[r2SCAN on HSE06 geometries] monoclinic hafnium(IV) oxide [P2_1/c, no. 14], Ba_Hf-Sn_Hf, charge -1, spin 1/2, about C1 symmetry, nucleus: Hf with 7 O at 1.98 to 2.34 Å, 2.23 Å from the atom with the most spin: Voronoi atomic spin population ρ = -0.012 electrons
[r2SCAN on HSE06 geometries] 4H-carborundum [P6_3mc, no. 186], Cl_C-Ga_Si, 4H polytype, charge -1, spin 1/2, on the hexagonal site of C and the hexagonal site of Si, about C1 symmetry, nucleus: Si with 4 C at 1.88 to 1.89 Å and 1 Si at 2.64 Å, 2.64 Å from the atom with the most spin: Voronoi atomic spin population ρ = 0.054 electrons
[HSE06 hybrid DFT] HfZrO4 [Pc], W on Hf's site next to a vacancy of O, polar orthorhombic phase, Hf and Zr in alternate (001) planes, charge +3, spin 1/2, on the O site with 2 Hf and 2 Zr at a mean 2.19 Å, about C1 symmetry, nucleus: Hf with 7 O at 1.98 to 2.83 Å, 3.96 Å from the atom with the most spin: Voronoi atomic spin population ρ = 0.003 electrons, atomic d spin population ρd (PAW sphere) = 0.002 electrons
[PBEsol on HSE06 geometries] monoclinic zirconium(IV) oxide, Ag_Zr defect, charge -2, spin 1/2, about C1 symmetry, nucleus: Zr with 7 O at 1.99 to 2.28 Å, 3.71 Å from the atom with the most spin: Voronoi atomic spin population ρ = 0.007 electrons